Relaxed structures from a DFT study of the step ZnEt2 → ZnEt* + Et* on Ru(0001), with a quarter layer of O in hcp hollows (2×2)

They can include metastable forms, forms that only their symmetry keeps from distorting, and reference structures, such as a clean host or a free molecule. Many lattices were held, and may come from another functional. Learned potentials proposed many of the starting structures, and made any amorphous part.

A slab (4 C, 10 H, 4 O, 64 Ru and 1 Zn atoms), relaxed in r2SCAN+rVV10 with the first 32 atoms held:
83
Lattice="10.788 0 0 -5.394 9.3427 0 0 0 22" pbc="T T F"
Ru 0 1.557 4.75
Ru 2.697 1.557 4.75
Ru 5.394 1.557 4.75
Ru 8.091 1.557 4.75
Ru -1.348 3.893 4.75
Ru 1.348 3.893 4.75
Ru 4.045 3.893 4.75
Ru 6.743 3.893 4.75
Ru -2.697 6.228 4.75
Ru 0 6.228 4.75
Ru 2.697 6.228 4.75
Ru 5.394 6.228 4.75
Ru -4.045 8.564 4.75
Ru -1.348 8.564 4.75
Ru 1.348 8.564 4.75
Ru 4.045 8.564 4.75
Ru 1.348 0.779 6.876
Ru 4.045 0.779 6.876
Ru 6.743 0.779 6.876
Ru 9.44 0.779 6.876
Ru 0 3.114 6.876
Ru 2.697 3.114 6.876
Ru 5.394 3.114 6.876
Ru 8.091 3.114 6.876
Ru -1.348 5.45 6.876
Ru 1.348 5.45 6.876
Ru 4.045 5.45 6.876
Ru 6.743 5.45 6.876
Ru -2.697 7.786 6.876
Ru 0 7.786 6.876
Ru 2.697 7.786 6.876
Ru 5.394 7.786 6.876
Ru 2.694 1.536 9.01
Ru 5.393 1.55 8.966
Ru 8.094 1.525 9.019
Ru 0.007 1.556 8.985
Ru -1.315 3.902 9.018
Ru 1.323 3.908 9.016
Ru 4.074 3.91 9.018
Ru 6.713 3.901 9.011
Ru -2.688 6.222 8.958
Ru 0.005 6.202 9.018
Ru 2.701 6.228 8.958
Ru 5.401 6.203 9.019
Ru -3.998 8.573 9.03
Ru -1.375 8.561 9.009
Ru 1.381 8.576 9.022
Ru 4.02 8.577 9.025
Ru 2.703 3.131 11.014
Ru 8.085 3.117 11.013
Ru -0.003 7.786 11.011
Ru 5.392 7.782 11.041
Ru 6.825 0.729 11.121
Ru 9.345 0.74 11.102
Ru 4.025 0.77 11.067
Ru -0.007 3.224 11.114
Ru 5.391 3.175 11.12
Ru -1.269 5.406 11.114
Ru 1.273 5.407 11.114
Ru 4.11 5.411 11.12
Ru 6.693 5.41 11.104
Ru 2.689 7.875 11.113
Ru 1.432 0.757 11.153
Ru -2.713 7.887 11.204
O 5.414 1.525 12.299
O -0.067 1.597 12.251
O -2.661 6.168 12.292
O 2.677 6.246 12.278
H 5.269 8.078 13.078
C -3.394 8.788 13.076
H 1.892 0.554 13.181
Zn 5.36 4.596 13.298
H -2.467 8.608 13.633
C -4.579 8.083 13.7
H 6.446 7.048 13.95
H -4.929 8.596 14.605
H 7.668 3.472 14.925
H -2.929 5.218 14.937
C 5.789 4.552 15.199
C 7.298 4.393 15.388
H 5.243 3.714 15.643
H 5.417 5.466 15.675
H 7.572 4.353 16.449

A slab (4 C, 10 H, 4 O, 64 Ru and 1 Zn atoms), relaxed in rev-vdW-DF2 with the first 32 atoms held:
83
Lattice="10.788 0 0 -5.394 9.3427 0 0 0 22" pbc="T T F"
Ru 0 1.557 4.75
Ru 2.697 1.557 4.75
Ru 5.394 1.557 4.75
Ru 8.091 1.557 4.75
Ru -1.348 3.893 4.75
Ru 1.348 3.893 4.75
Ru 4.045 3.893 4.75
Ru 6.743 3.893 4.75
Ru -2.697 6.228 4.75
Ru 0 6.228 4.75
Ru 2.697 6.228 4.75
Ru 5.394 6.228 4.75
Ru -4.045 8.564 4.75
Ru -1.348 8.564 4.75
Ru 1.348 8.564 4.75
Ru 4.045 8.564 4.75
Ru 1.348 0.779 6.876
Ru 4.045 0.779 6.876
Ru 6.743 0.779 6.876
Ru 9.44 0.779 6.876
Ru 0 3.114 6.876
Ru 2.697 3.114 6.876
Ru 5.394 3.114 6.876
Ru 8.091 3.114 6.876
Ru -1.348 5.45 6.876
Ru 1.348 5.45 6.876
Ru 4.045 5.45 6.876
Ru 6.743 5.45 6.876
Ru -2.697 7.786 6.876
Ru 0 7.786 6.876
Ru 2.697 7.786 6.876
Ru 5.394 7.786 6.876
Ru 2.693 1.541 9.015
Ru 5.392 1.549 8.973
Ru 8.093 1.529 9.023
Ru 0.007 1.556 8.995
Ru -1.319 3.902 9.023
Ru 1.326 3.907 9.02
Ru 4.07 3.909 9.024
Ru 6.717 3.901 9.017
Ru -2.69 6.222 8.968
Ru 0.005 6.207 9.023
Ru 2.701 6.228 8.968
Ru 5.401 6.207 9.026
Ru -4.003 8.572 9.037
Ru -1.373 8.56 9.016
Ru 1.377 8.575 9.027
Ru 4.023 8.576 9.03
Ru 2.702 3.129 11.032
Ru 8.086 3.118 11.031
Ru -0.003 7.788 11.029
Ru 6.821 0.732 11.133
Ru 9.349 0.743 11.115
Ru 4.028 0.773 11.08
Ru -0.006 3.222 11.127
Ru 5.391 3.165 11.128
Ru -1.27 5.409 11.127
Ru 1.277 5.41 11.127
Ru 4.109 5.411 11.133
Ru 6.694 5.413 11.118
Ru 5.39 7.782 11.059
Ru 2.689 7.871 11.126
Ru 1.431 0.757 11.165
Ru -2.713 7.882 11.216
O 5.415 1.521 12.33
O -0.067 1.599 12.279
O -2.659 6.166 12.319
O 2.678 6.247 12.307
H 5.269 8.077 13.092
C -3.385 8.795 13.094
H 1.912 0.571 13.201
Zn 5.348 4.559 13.332
H -2.445 8.605 13.645
C -4.574 8.095 13.726
H 6.453 7.057 13.996
H -4.935 8.628 14.627
H 7.693 3.444 14.972
H -2.915 5.206 14.974
C 5.8 4.52 15.244
C 7.313 4.373 15.432
H 5.253 3.672 15.689
H 5.415 5.441 15.714
H 7.587 4.341 16.503

A slab (4 C, 10 H, 4 O, 64 Ru and 1 Zn atoms), relaxed in PBEsol with the first 32 atoms held:
83
Lattice="10.788 0 0 -5.394 9.3427 0 0 0 22" pbc="T T F"
Ru 0 1.557 4.75
Ru 2.697 1.557 4.75
Ru 5.394 1.557 4.75
Ru 8.091 1.557 4.75
Ru -1.348 3.893 4.75
Ru 1.348 3.893 4.75
Ru 4.045 3.893 4.75
Ru 6.743 3.893 4.75
Ru -2.697 6.228 4.75
Ru 0 6.228 4.75
Ru 2.697 6.228 4.75
Ru 5.394 6.228 4.75
Ru -4.045 8.564 4.75
Ru -1.348 8.564 4.75
Ru 1.348 8.564 4.75
Ru 4.045 8.564 4.75
Ru 1.348 0.779 6.876
Ru 4.045 0.779 6.876
Ru 6.743 0.779 6.876
Ru 9.44 0.779 6.876
Ru 0 3.114 6.876
Ru 2.697 3.114 6.876
Ru 5.394 3.114 6.876
Ru 8.091 3.114 6.876
Ru -1.348 5.45 6.876
Ru 1.348 5.45 6.876
Ru 4.045 5.45 6.876
Ru 6.743 5.45 6.876
Ru -2.697 7.786 6.876
Ru 0 7.786 6.876
Ru 2.697 7.786 6.876
Ru 5.394 7.786 6.876
Ru 5.391 1.548 8.948
Ru -2.69 6.222 8.944
Ru 2.702 6.228 8.947
Ru 2.693 1.538 8.992
Ru 8.093 1.526 8.996
Ru 0.007 1.557 8.967
Ru -1.318 3.903 8.995
Ru 1.325 3.907 8.994
Ru 4.073 3.908 8.999
Ru 6.714 3.903 8.993
Ru 0.005 6.203 8.995
Ru 5.403 6.203 9.001
Ru -4.001 8.575 9.005
Ru -1.374 8.562 8.991
Ru 1.38 8.575 9
Ru 4.021 8.577 9.004
Ru 4.028 0.77 11.036
Ru 2.701 3.129 10.984
Ru 8.086 3.117 10.981
Ru -0.001 7.787 10.979
Ru 5.394 7.783 11.017
Ru 6.821 0.732 11.079
Ru 9.345 0.745 11.064
Ru 1.431 0.755 11.124
Ru -0.007 3.222 11.075
Ru 5.391 3.169 11.083
Ru -1.271 5.407 11.073
Ru 1.273 5.407 11.073
Ru 4.106 5.411 11.081
Ru 6.691 5.407 11.074
Ru 2.688 7.873 11.075
Ru -2.713 7.879 11.152
O -0.075 1.605 12.204
O -2.659 6.169 12.241
O 2.674 6.244 12.225
O 5.417 1.521 12.252
H 5.17 8.082 12.932
C -3.454 8.781 12.973
H 1.855 0.569 13.091
Zn 5.373 4.561 13.257
C -4.652 8.082 13.564
H -2.529 8.606 13.556
H 6.36 7.039 13.838
H 5.741 8.609 14.455
C 5.521 4.615 15.198
H 7.607 5.288 15.316
H 7.413 3.53 15.383
H 5.055 5.557 15.538
H 4.885 3.794 15.578
C 6.955 4.483 15.697
H 7.008 4.518 16.802
